DFT results

crystal, symmetry, system, theory, remark, result
AlWTaTi, "F-43m, No. 216", -, PBEsol, -, lowest optical phonon at the zone centre (negative if imaginary) 148.6 cm⁻¹
LiLa2CuO2S2, P-4m2, -0.8% biaxial strain in the (100) plane, PBEsol+D3, -, volume 16.0 Å³/atom
ScClIBr, C2, -, PET-MAD-S 1.6+D3(BJ) (machine-learned potential), -, formation energy -2.13 eV/atom
ZnCdMgS3, "P1, No. 1", -, HSE06, -, calculated smallest direct gap 3.291 eV
HfPS, "P4/nmm, No. 129", -, SG4, -, lowest optical phonon at the zone centre (negative if imaginary) 76.69 cm⁻¹
MgB, "R-3m, No. 166", -, PBEsol, -, volume 12.5 Å³/atom
SnLi2Na2O4, "C2/m, No. 12", +1.5% strain applied along the [100] axis, PBEsol, without LO-TO splitting, highest zone-center phonon frequency 584 cm-1
AgCsAsCl6, "C2, No. 5", +1% strain applied along the [001] axis, SCAN+rVV10, "doubtful: the average over energy may be far from the value at the Fermi level itself, and can even change the other way", density of states within about 0.2 eV of the Fermi level 0.583 states/eV per atom
Al2MgSe4, "P-42m, No. 111", -, LDA, doubtful, hole mass (harmonic mean over directions) 0.836 m_e
ordered GaP0.4As0.6, "Imm2, No. 44", -, GFN1-xTB (tight binding), -, volume 23.3 Å³/atom
ordered Ge0.5Si4.5C, "Pmm2, No. 25", +0.8% strain applied along the [100] axis, PBEsol, without LO-TO splitting, highest zone-center phonon frequency 602 cm-1
Y2S2Se, "Immm, No. 71", sheared by +4.5% between the [010] and [100] axes, PBEsol, without LO-TO splitting, highest zone-center phonon frequency 306 cm-1
SiTeS, I212121, -, r2SCAN, -, bulk modulus 23 GPa
Rb2SeSO5, P1, -, r2SCAN, doubtful: two programs disagree under PBEsol, mean electron effective mass 3.94 m_e
Pd3Mg2Si, "R-3m, No. 166", -, BEEF-vdW, -, volume 16.6 Å³/atom
TaV2SiC4, P3m1, +2% biaxial strain in the (10-10) plane, PBEsol, without LO-TO splitting, highest zone-center phonon frequency 721 cm-1